Calculated properties

DFT-PBEsol predicts that ZnInGaSe2Te2 [C2] has an orientationally averaged effective hole mass (harmonic average) of 0.194 m_e. r2SCAN+rVV10 predicts that Ag2 S1 Se2 Sn1 [#36] (remark: doubtful: the gap is so narrow that the bands may be inverted) has an orientationally averaged effective hole mass (harmonic average) of 1.283 m_e. DFT (LDA) gives a two-dimensional (2D) nanosheet of Hf1 S1 Se1 [#15] (layer count 1) an orientationally averaged effective hole mass (harmonic average) of 0.196 m_e. DFT-PBEsol gives At1 Ba1 H1 [#129] an orientationally averaged effective hole mass (harmonic average) of 0.536 m_e, a G_H of 16.06 GPa, a modulus of elasticity (Hill average) of 40.15 GPa, a second-order elastic constant C11 of 51.37 GPa and a second-order elastic constant C12 of 21.34 GPa. WC gives F18 Ga3 Nb1 V2 [#2] an orientationally averaged effective hole mass (harmonic average) of 0.776 m_e. vdW-DF-cx predicts that Ag4 Cl5 Na1 [#139] has an orientationally averaged effective hole mass (harmonic average) of 0.798 m_e. DFT-r2SCAN gives SrSiAs2 [I-42d] an orientationally averaged effective hole mass (harmonic average) of 0.303 m_e. rVV10 gives a two-dimensional (2D) nanosheet of S1 Sb2 Te2 [#166] (layer count 1) an orientationally averaged effective hole mass (harmonic average) of 0.257 m_e. DFT-r2SCAN gives Fr2MoOCl5 [I4mm] an orientationally averaged effective hole mass (harmonic average) of 3.290 m_e and a maximum local spin moment of 0.481 μB. DFT-PBEsol gives Lu1 O3 Y1 [#161] (remark: doubtful) an orientationally averaged effective hole mass (harmonic average) of 2.134 m_e. DFT-PBEsol predicts that Ag1 Ba1 Bi1 Te3 [#11] has an orientationally averaged effective hole mass (harmonic average) of 0.884 m_e, a G_H of 17.45 GPa, a modulus of elasticity (Hill average) of 44.41 GPa, a ν (Hill average) of 0.272 and a polycrystalline longitudinal sound velocity of 2.830 km/s. MVS predicts that Ca1 Cd3 O2 S2 [#25] (remark: doubtful) has an orientationally averaged effective hole mass (harmonic average) of 0.800 m_e. SCAN+rVV10 gives Cs4 O4 Rh1 [#87] (remark: not the ground state) an orientationally averaged effective hole mass (harmonic average) of 4.079 m_e and a maximum local spin moment of 1.635 μB. DFT-r2SCAN predicts that Ge4 Mn1 Se5 [#79] has an orientationally averaged effective hole mass (harmonic average) of 0.114 m_e and a maximum local spin moment of 4.365 μB. r2SCAN+D4 predicts that Al1 S3 Si1 [#162] has an orientationally averaged effective hole mass (harmonic average) of 0.504 m_e and a frequency of the highest optical mode at Γ in the computed cell of 522.8 cm^-1. DFT (LDA) predicts that K1 Li1 Te2 Zn1 [#12] has an orientationally averaged effective hole mass (harmonic average) of 0.365 m_e. rMS-RPBEl gives AgAlSTe [Cc] (remark: doubtful) an orientationally averaged effective hole mass (harmonic average) of 0.420 m_e. DFT-r2SCAN predicts that Ga1 La1 S1 Te1 [#6] has an orientationally averaged effective hole mass (harmonic average) of 0.435 m_e, a G_H of 28.23 GPa, a modulus of elasticity (Hill average) of 69.82 GPa, a ν (Hill average) of 0.236, a polycrystalline longitudinal sound velocity of 3.766 km/s and a polycrystalline transverse sound velocity of 2.212 km/s. rSCAN gives Bi1 In1 La1 Se4 Tl1 [#10] an orientationally averaged effective hole mass (harmonic average) of 0.335 m_e. SCAN predicts that Cd1 O3 Sn1 [#11] (remark: doubtful) has an orientationally averaged effective hole mass (harmonic average) of 0.941 m_e. DFT (LDA) predicts that Cd1 Mg3 Te6 Zn2 [#8] has an orientationally averaged effective hole mass (harmonic average) of 0.323 m_e. EV93 gives K4 Pb1 Sn1 Zn2 [#38] an orientationally averaged effective hole mass (harmonic average) of 0.854 m_e. r2SCAN+D3(BJ) gives Cd2 Hg1 O3 [#9] (remark: doubtful) an orientationally averaged effective hole mass (harmonic average) of 1.175 m_e. vdW-DF2 gives Au2 Br4 Li1 Na1 [#10] (remark: doubtful) an orientationally averaged effective hole mass (harmonic average) of 1.387 m_e.